crystal; space group; theory; result
Zr3Bi; Pm-3n, cubic; DFT (PBEsol); "logarithmic mean energy of the phonons that couple 9.5 meV; London penetration depth without defects 77 nm; coherence length without defects 12 nm; spread of the superconducting gap over the Fermi surface 27 %; product of λ and the phonons' mean square energy 230 meV²"
LaIr2Ge2; I4/mmm, tetragonal; DFT (PBEsol); "logarithmic mean energy of the phonons that couple 14.0 meV; product of λ and the phonons' mean square energy 75 meV²"
BaAlSn; P-6m2; DFT (PBEsol); "logarithmic mean energy of the phonons that couple 9.3 meV; London penetration depth without defects 108 nm; coherence length without defects 66 nm; spread of the superconducting gap over the Fermi surface 20 %; product of λ and the phonons' mean square energy 128 meV²; thermodynamic critical field at 0 K 34 mT"
TiIrSi; Pnma, orthorhombic; DFT (PBEsol); "logarithmic mean energy of the phonons that couple 18.6 meV; London penetration depth without defects 104 nm; coherence length without defects 29 nm; spread of the superconducting gap over the Fermi surface 28 %; product of λ and the phonons' mean square energy 383 meV²"
LaPtP; I41md, tetragonal; DFT (PBEsol); "logarithmic mean energy of the phonons that couple 13.4 meV; London penetration depth without defects 93 nm; coherence length without defects 343 nm; spread of the superconducting gap over the Fermi surface 91 %; product of λ and the phonons' mean square energy 143 meV²"
BaCa; Pm-3m, cubic; DFT (PBEsol); "logarithmic mean energy of the phonons that couple 5.6 meV; London penetration depth without defects 90 nm; coherence length without defects 2093 nm; product of λ and the phonons' mean square energy 24 meV²"
Ti2H5; R-3m, rhombohedral; DFT (PBEsol); "logarithmic mean energy of the phonons that couple 21.2 meV; London penetration depth without defects 61 nm; coherence length without defects 720 nm; product of λ and the phonons' mean square energy 685 meV²"
Nb2GeB2; P-6m2, hexagonal; r2SCAN meta-GGA; "logarithmic mean energy of the phonons that couple 23.4 meV; London penetration depth without defects in r2SCAN 50 nm; coherence length without defects in r2SCAN 1178 nm; product of λ and the phonons' mean square energy in r2SCAN 461 meV²"